Within DFT-PBEsol, ZrCu₄Zn (F4̄3m) is found to have a density of states within about 0.4 eV of the Fermi level of 0.364 states/eV per atom.
Within DFT-PBEsol, the neutral Si vacancy (VSi) in BaCoSi (P4/nmm) (periodic cell with 24 atoms) (remark: doubtful) is found to have a net spin moment of the cell of 0.000 μB.